Ta₃O₈ (Pmma) / r2SCANh / crystal density: 7.59 g/cm^3 / E_hull (compound itself excluded from the hull): 118 meV atom⁻¹
HfGeO₄ (I4₁/amd) / DFT-r2SCAN / crystal density: 7.52 g/cm^3 / cohesive energy (E_coh): 6.41 eV atom⁻¹
CrAsSe3 (C2/m) / r2SCAN+rVV10 / crystal density: 5.15 g/cm^3 / E_hull (compound itself excluded from the hull): 55 meV atom⁻¹ / cohesive energy (E_coh): 3.42 eV atom⁻¹
karrooite (MgTi₂O₅) / DFT-r2SCAN / crystal density: 3.66 g/cm^3 / E_hull (compound itself excluded from the hull): -2 meV atom⁻¹ / cohesive energy (E_coh): 6.44 eV atom⁻¹; vs measured: density = 3.58 g/cm³